compound  system  functional  remark  ⁷¹Ga quadrupole coupling constant (C_Q) [MHz]
Ga2O3 (amorphous)  Ga atom (bonded to 5 O at 1.88 to 2.00 Å), non-defective cell, melt-quench realization 6  HSE06 on r²SCAN geometries  such values missed their lab check; a learned potential made the glass  7.7